the lithium chromium vanadium oxide Li3Cr2VO6 in C2/m, no. 12 was studied in r2SCAN+U, where its net magnetic moment μ equals 0.0 μB/atom. Within the study of doping limits (r2SCAN+rVV10, against HSE06's band edges), ordered Mg0.25Cd0.75Se in P-43m, no. 215 is found to have a lowest Fermi level attainable by p-type doping, referenced to the VBM of 0.08 eV and a CBM energy minus n-type Fermi-level pinning energy of -0.63 eV. Sr16LaSc7W8O48 in P-1 was studied in r2SCAN+U, where its enthalpy of formation equals -3.2 eV per atom. Within r²SCAN, NaScP2S6 in Fdd2, no. 43 is found to have a mean atomic volume of 25 A^3/atom. Within r2SCANh, RbAg7B24O40 in P1, no. 1 is found to have a theoretical band gap E_g of 3.8 eV. Ag3AuGa in Pnma was studied in r²SCAN, where its average formation energy E_f for a vacancy set equals 0.49 eV. Within r²SCAN, Li9CaMg3 in C2/m is found to have a mean atomic volume of 23 A^3/atom. Within r2SCAN+rVV10, the aluminum sulfide AlS in R-3m, no. 166 is found to have a mean atomic volume of 23 A^3/atom. the Tc-Pd compound Tc3Pd in P6_3/mmc, no. 194 was studied in r²SCAN, where its enthalpy of formation equals -0.1 eV per atom. Within optB86b-vdW, the lithium zirconium telluride LiZr3Te6 in P-3m1, no. 164 is found to have a net magnetic moment μ of 0.0 μB/atom. the zirconium ruthenium silicide Zr3Ru5Si2 in P4/mbm, no. 127 was studied in r²SCAN, where its bulk modulus B_0 equals 214 GPa. the Sr-Sn compound SrSn in Cmcm, no. 63 was studied in r²SCAN, where its enthalpy of formation equals -0.8 eV per atom.